Computed values

r2SCAN run on amorphous In-Ga-Zn oxide (In:Ga:Zn = 3:1:1), O atom (bonded to 1 In, 1 Ga and 1 Zn; 2.90 Å from the defect) at an O vacancy holding one H (charge +1; as H on metal; the missing O was bonded to 4 In; nearest metals In at 2.1 Å, In at 2.2 Å, In at 2.6 Å, In at 2.6 Å and In at 3.7 Å) (remark: not checked against measurements; a learned potential made the glass; without the cell's charged background, about 0.2 eV higher per unit of positive charge; with the core hole its sign may differ) finished: initial-state O 1s binding-energy shift (relative to its element's mean in the defect-free film) = 0.02 eV, initial-state O 1s binding-energy shift (relative to the same atom without the defect) = 0.28 eV
HSE06 run on Sc on Al's site near the interface of amorphous Al2O3 on amorphous InGa3Zn2O8, 0.1 Å into the amorphous InGa3Zn2O8 from interface 1, at a site bonded to 5 O (remark: one site in one model; shallow levels aren't counted) finished: stable charge across the gap of amorphous InGa3Zn2O8 = 0.00 e
binary-encounter-Bethe (BEB) theory on G0W0 levels//ωB97X-D3(BJ) run on gaseous Sb(NH2), name: amidoantimony (remark: not checked against measurements; a ground state's spin is unsure) finished: total electron-impact ionization cross section at 50 eV = 8.07 Å², total electron-impact ionization cross section at 70 eV = 8.01 Å², total electron-impact ionization cross section at 100 eV = 7.41 Å², total electron-impact ionization cross section at 200 eV = 5.49 Å², total electron-impact ionization cross section at 500 eV = 3.07 Å², total electron-impact ionization cross section at 1000 eV = 1.82 Å²
PBEsol run on OH-terminated α-cristobalite SiO₂(101) with 4.9 single Si-OH groups per nm², band of the Hf-O stretch of O bonded to Hf and Zr (mixed with the Zr-O stretch of O bonded to Hf and Zr; one mode per cell) at the reacting site after the step Zr-O-H* + HfCl4 → Zr-O-HfCl3* + HCl (earlier: ZrCl4 binds at O-H and loses Cl as HCl, then H2O replaces the grafted group's Cl with OH, releasing HCl (three times)), 1.6 nm² surface cell (remark: such values missed their lab check in r2SCAN+rVV10; the product may have lower forms; less sure, as it couples to atoms that were held) finished: harmonic wavenumber = 614 cm-1
r2SCAN ΔSCF on r2SCAN+rVV10 geometries run on silicon (100) surface (2×1) whose dimers each carry one hydrogen atom and one OH group, with all the groups on the same side of the row, O atom (bonded to C and Ti; one of 4 alike) of intact adsorbed Ti(OMe)4, adsorbed at an areal density of 0.85/nm² (remark: its lab check passed, but had no case like this; the surface is metastable, as it has a lower form; at best metastable, as a reacted form is lower) finished: core-level O 1s binding energy (from the vacuum level of the adsorbate-free surface, calibrated to one measured line) = 535.69 eV
r2SCAN on HSE06 geometries run on β-gallia [C2/m], sulfur-on-oxygen substitution next to an oxygen-site vacancy, charge +1, spin 1/2, on the O site with 3 Ga at a mean 1.91 Å and the O site with 3 Ga at a mean 1.91 Å, about C1 symmetry, nucleus: Ga with 5 O at 1.90 to 2.02 Å, 3.54 Å from the atom with the most spin (remark: this charge is never the stable one) finished: quadrupole coupling eQVzz/h of ⁶⁹Ga = 26.9 MHz, net spin on the atom (in its Voronoi cell) = 0.054 electrons
DD-PBE0 run on hydrogen interstitial (H_i) in a-In-Ga-Zn-O with In:Ga:Zn = 2:2:1 (remark: a learned potential made the glass; the activation energy is too high, to judge by measurements) finished: standard deviation over samples of the long-range migration barrier from the deepest site (charge +1) = 0.16 eV
PBE0-D3(BJ)//ωB97X-D3(BJ) run on the gas-phase protolysis Rh(EtCp)(CO)2 + PH3 → Rh(PH2)(CO)2 + EtCpH, EtCpH: 1-ethylcyclopentadiene (remark: the same calculation in ωB97M-V missed its lab check on activation energies; the saddle lies below the separated products) finished: activation enthalpy at 298 K (from separated reactants, singlet path) = 64.6 kJ/mol
r2SCAN run on gold dialuminide [Fm3̄m], bound B–vacancy pair, with the vacancy on the Au site,, B at a site neighboring 8 Al (remark: rough, from a coarse k-mesh) finished: relaxation volume = -16.8 Å³
rev-vdW-DF2 run on HCN adsorbed on Si-terminated NbSi2(10-12) precovered with 3.9 Cl per nm², 1.53 nm² cell (remark: this method missed its lab check on clean surfaces) finished: adsorption energy (negative if bound) = -2.14 eV, change in adsorption energy from the clean surface (positive if weaker) = 0.04 eV
HSE06 run on V_O with added S near the a-HfO₂/a-SiO₂ interface, 0.3 Å into the a-HfO₂ from interface 1 (remark: one site in one model; a metastable level; the glass itself may hold the carrier; includes a wider rearrangement of the stack; an unsure charge correction; this method missed its lab check) finished: transition level above valence band of amorphous HfO2 (+4/+3) = 0.55 eV
r2SCAN run on Zn diffusion along the Σ13 (31-40)[0001] symmetric tilt grain boundary in hcp Ru (remark: this method missed its lab check) finished: migration barrier of the pair of substitutional Zn and a vacancy on Ru sites (along [0001]) = 1.70 eV, migration barrier of the pair of substitutional Zn and a vacancy on Ru sites (along [5-720]) = 1.66 eV, migration barrier of the Zn interstitial or interstitialcy (along [0001]) = 1.30 eV, migration barrier of the Zn interstitial or interstitialcy (along [5-720]) = 1.98 eV
HSE06 ΔSCF on r2SCAN geometries run on amorphous In-Ga oxide (In:Ga = 1:5), Ga atom (neighbours O at 1.85, 1.85 and 1.95 Å; H at 1.54 Å; nearest metal In at 2.95 Å; 1.54 Å from the defect) at an O vacancy holding one H (charge -1; as H on metal; the missing O was bonded to 1 In and 2 Ga; nearest metals In at 1.8 Å, Ga at 2.0 Å, Ga at 2.2 Å, Ga at 3.3 Å and Ga at 3.5 Å) (remark: not checked against measurements; a learned potential made the glass; metals trap two of the electrons, and in HSE06 such forms are almost never as stable as charge +1; without the cell's charged background, about 0.2 eV higher per unit of positive charge) finished: core-level Ga 2p binding-energy shift (relative to its element's mean in the defect-free film) = -0.45 eV
HSE06 run on bixbyite In2O3 [Ia-3], Mo on In's site, charge +2, spin 1/2, on the In site with 6 O at a mean 2.19 Å, about C2 symmetry, nucleus: In with 6 O at 2.14 to 2.42 Å, 3.43 Å from the atom with the most spin, mean of 2 alike (remark: the isotropic part lacks core polarization) finished: isotropic ¹¹⁵In hyperfine coupling a = 56.2 MHz, axial ¹¹⁵In hyperfine coupling b (A∥ = a + 2b) = 0.97 MHz
LAK on r2SCAN geometries run on In-Ga-Zn oxide (amorphous, 3:2:1 metal atomic ratio), Ga atom (bonded to 4 O; 2.77 Å from the defect) at an O vacancy holding two H (charge +2; as one H on metal and a hydroxyl; the missing O was bonded to 2 In and 1 Ga; nearest metals In at 2.0 Å, In at 2.1 Å, Ga at 2.8 Å, Ga at 3.0 Å and Ga at 3.4 Å) (remark: such values missed their lab check; a learned potential made the glass) finished: quadrupole coupling C_Q of ⁷¹Ga = 22.6 MHz
r2SCAN run on monoclinic hafnium dioxide, aluminum-on-hafnium substitution next to a calcium-on-hafnium substitution, net charge -3 e (remark: such values missed their lab check) finished: initial-state O 1s binding-energy shift from the perfect crystal (one atom 0.9 Å from the defect's centre) = -1.60 eV, initial-state O 1s binding-energy shift from the perfect crystal (one atom 2.2 Å from the defect's centre) = -0.71 eV, initial-state O 1s binding-energy shift from the perfect crystal (one atom 2.3 Å from the defect's centre) = -0.76 eV, initial-state O 1s binding-energy shift from the perfect crystal (one atom 2.5 Å from the defect's centre) = -0.95 eV, initial-state O 1s binding-energy shift from the perfect crystal (one atom 3.1 Å from the defect's centre, the lower in value of 2 sorts there) = -1.19 eV, initial-state O 1s binding-energy shift from the perfect crystal (one atom 3.1 Å from the defect's centre, the higher in value of 2 sorts there) = -0.79 eV
r2SCAN+rVV10 on r2SCAN geometries run on an extra Ir atom in amorphous silicon oxycarbide with 9% C and no H, charge +3, Fermi level at mid-gap, mean over cells' lowest sites (remark: not checked against measurements; the glass is a bond-switching model) finished: solution energy (against bulk Ir) = 8.48 eV, solution energy (against a free Ir atom) = 0.90 eV
r2SCAN run on rhombohedral lanthanum aluminum oxide, nitrogen-on-oxygen substitution next to a silicon-on-aluminum substitution, charge 0, C1 symmetry, local vibrational mode: the only one, mainly a stretch of Si-N (remark: its lab check passed, but had no case like this) finished: isotope shift of the harmonic wavenumber (³⁰Si in place of ²⁸Si at the defect's Si) = -2.0 cm-1, isotope shift of the harmonic wavenumber (¹⁵N in place of ¹⁴N at the defect's N) = -21.1 cm-1
r2SCAN run on layered hexagonal (held flat) Al0.75Sc0.25N with compensating vacancies on 2.08% of the cation sites and compensating vacancies on 2.08% of the N sites, stress-free, one quasi-random Al35Sc12N47 cell finished: lattice constant a = 3.396 Å, lattice constant c = 4.273 Å
rev-vdW-DF2 run on *CH₃CH₂OH → *CH₃CH₂O + *H on Mo(110) predosed with oxygen to 10.7 atoms nm⁻², supercell area of 1.12 nm² (remark: this method missed its lab check on clean surfaces' barriers; the layer has a lower arrangement that the search missed) finished: activation barrier from the adsorbed reactant = 0.67 eV, energy of the transition state less that on the clean surface, both relative to the gas = 0.20 eV
harmonic transition-state theory on optB88-vdW//rev-vdW-DF2 run on the reaction CH* → C* + H* on Al-terminated γ-TiAl(110) precovered with 15.3 Al per nm², 1.37 nm² cell (remark: the same calculation in rev-vdW-DF2 missed its lab check on clean surfaces' barriers) finished: log10 of the forward rate constant in s⁻¹ (200 °C) = -1.9, log10 of the forward rate constant in s⁻¹ (300 °C) = 0.8, log10 of the forward rate constant in s⁻¹ (400 °C) = 2.7, log10 of the backward rate constant in s⁻¹ (300 °C, per site at unit coverages) = -2.6
r2SCAN run on AuAl [P2₁/m], rearranged defect that replaces one Al with Cl, β = 92° finished: distance from the Cl defect atom to the nearest Au site of the perfect lattice = 1.04 Å
r2SCAN run on amorphous Ga-Zn-O with Ga:Zn = 2:1, Ga atom (neighbours O at 1.87, 1.87 and 1.93 Å; H at 1.55 Å; nearest metal Zn at 2.80 Å; 1.55 Å from the defect) at an O vacancy holding two H (charge 0; as two H on metals; the missing O was bonded to 2 Ga and 1 Zn; nearest metals Ga at 1.7 Å, Ga at 1.9 Å, Zn at 2.0 Å, Zn at 3.0 Å and Ga at 3.1 Å) (remark: not checked against measurements; a learned potential made the glass; with the core hole its sign may differ) finished: initial-state Ga 1s binding-energy shift (relative to its element's mean in the defect-free film) = -0.06 eV, initial-state Ga 1s binding-energy shift (relative to the same atom without the defect) = -0.40 eV
HSE06 on r2SCAN geometries run on InGaZnO₄:V (R3m, 11.1% substitution on the Zn site, [V] = 1.4×10²¹ cm⁻³), host crystal with unmixed Ga and Zn layers at its undoped r2SCAN lattice constants, regularly spaced neutral dopants, without spin-orbit effects (remark: not checked against measurements) finished: calculated mean energy of the majority-spin impurity band in the gap (above the valence band edge) = 1.51 eV, calculated bottom of the majority-spin impurity band in the gap (above the valence band edge) = 1.50 eV, calculated top of the majority-spin impurity band in the gap (above the valence band edge) = 1.53 eV, filling of the majority-spin impurity band in the gap = 100 %, share on V of the majority-spin impurity band in the gap = 77 %, share on V's neighbors of the majority-spin impurity band in the gap = 14 %
LAK on r2SCAN geometries run on In-Ga-Zn oxide (amorphous, 10:1:1 metal atomic ratio), In atom (bonded to 5 O; 3.98 Å from the defect) at interstitial H (charge -1; as H on metal; nearest metals Zn at 1.9 Å, Ga at 2.0 Å, In at 2.1 Å, In at 3.1 Å and In at 3.1 Å) (remark: such values missed their lab check, which had only other elements; a learned potential made the glass; usually not the lowest form at this charge) finished: quadrupole coupling C_Q of ¹¹⁵In = 162 MHz
LC-ωPBE-D3(BJ)/SMD//B3LYP-D4 run on neutral aqueous hydrolysis of Si(OSiH₃)₂(OH)–OH (a cluster mimicking SiO₂) at the Si–O bond, associative mechanism, in pure water, 3 extra water molecules treated explicitly (remark: this method missed its lab check) finished: Gibbs energy barrier at 25 °C (largest rise from the reactants or any minimum reached first) = 89.4 kJ/mol, log10 of the Eyring rate per bond in s⁻¹ (25 °C, in pure water) = -2.9
RPBE//rev-vdW-DF2 run on Al(CH3CH(CH2)CH3)3 adsorbed on Al/Ni-terminated NiAl(110) precovered with 6.1 Cl per nm², supercell area of 1.64 nm² (remark: the same calculation in rev-vdW-DF2 missed its lab check on clean surfaces; the layer rearranges into a higher form than its reference, and a lower one may exist; an adsorbed state may be short-lived; it may split as it lands; the search may have missed a lower arrangement of the layer) finished: adsorption energy (negative if bound) = 1.08 eV
ωB97M-V/SMD//B3LYP-D4 run on the second transition state in the aqueous cleavage of the Al-As bond of Al(OH)2(H2O)-AsH2 (a cluster model of AlAs) by water, 3 further explicit waters, in pure water, hydrolysis; at this point: H transfer finished: intrinsic atomic orbital charge on the central Al = 1.51 e, intrinsic atomic orbital charge on the leaving As = -0.47 e
r2SCAN+rVV10 run on pristine Cu(111), C atom (in C11H10Co2O5; bonded to H, C and 2 Co) of the adsorbed product of the step CCTBA → CO* + C11H10Co2O5* (CCTBA dissociates at its Co-C bond), adsorbed at an areal density of 1.14/nm² (remark: the product may have lower forms) finished: bond length C-H = 1.08 Å, bond length C-C = 1.33 Å, shortest bond length C-Co = 1.91 Å, longest bond length C-Co = 2.02 Å, height above the adsorbate-free surface's top heavy atom = 3.4 Å
CCSD(T)//ωB97X-D3(BJ) run on gaseous TiF4(PH3), name: tetrafluoro(phosphine)titanium (remark: not checked against measurements) finished: vertical ionization energy = 11.43 eV, adiabatic ionization energy (the cation is in loosely held pieces) = 9.69 eV, vertical electron affinity = 0.51 eV, adiabatic electron affinity (the anion is in loosely held pieces) = 1.59 eV
RPBE run on a single Cu adatom on Pt(111) with a quarter monolayer of I (remark: not checked against measurements; the added element's arrangement is assumed) finished: hopping diffusion barrier in the easiest direction = 0.379 eV
rev-vdW-DF2//r2SCAN+rVV10 run on hydroxylated wurtzite ZnO(10-10), with 3.0 terminal OH, 3.0 bridging OH and 3.0 H2O per nm², etch step *Zn + *OH + HF(g) → *Zn-F + H2O(g) (HF turning OH into H2O), cell area 1.34 nm² (remark: not checked against measurements) finished: adsorption energy before reaction (negative if bound) = -0.80 eV, reaction energy (from the separated reactants to the separated products) = -0.29 eV, reaction energy (from the separated reactants to the adsorbed products, before desorption) = -0.96 eV, desorption energy of the gaseous product = 0.67 eV